First-principles data

Pt3TeS2Se3, freestanding sheet by PBEsol → EA 4.31 eV
hexagonal AgSrAs(11-20) slab in P63/mmc, No. 194, thickness t = 8.9 Å by PBE+D3(BJ) → ionization potential (IP) 3.60 eV
trigonal ordered CdS0.5Se0.5 in P3m1, No. 156 by HSE06@PBE → calculated band gap 1.62 eV
Co, (111) thin film, slab thickness of about 10 Å by r2SCAN (remark: doubtful: a missing or small moment may come from starting with too little spin, or none) → electron work function 5.22 eV
rhombohedral Sn2Si3C2Ge3 in R3m, No. 160 by r2SCAN → formation energy per atom 0.47 eV/atom
trigonal ordered InSe0.5S0.5 in P3m1, No. 156 by GLLB-SC → effective mass of electrons 0.14 m0
rhombohedral Bi2Nb3Ti3 in R32, No. 155 by SevenNet-0 (machine-learned potential) → stiffness matrix element C44 31.72 GPa
orthorhombic Al3Ni2Co(010) slab in Cmmm, No. 65, thickness t = 18.4 Å by PBE → total magnetic moment per atom 0.02 μ_B/atom
tetragonal MnZrBa2O6 in P4/mmm, No. 123 by PBE (remark: not the ground state) → DOS within ~0.4 eV of EF 0.111 states/eV per atom, spin polarization near the Fermi level 78.71 %, highest zone-center phonon frequency of the computed cell 699.1 cm⁻¹, highest spin moment of any atom 2.465 Bohr magnetons
orthorhombic Al2Mg in Cmcm, No. 63, V_Al^{0} (next to 8 Al and 4 Mg), 36 atoms/cell by PBE → DOS within ~0.4 eV of EF 0.440 states/eV per atom
InAg3, (111) thin film, slab thickness of about 10 Å by PBE+D3(BJ) → electron work function 4.35 eV
rhombohedral ordered Mg0.5Cd0.5S(11-20) slab in R-3m, No. 166, thickness t = 3.8 Å by PBE → EA 4.07 eV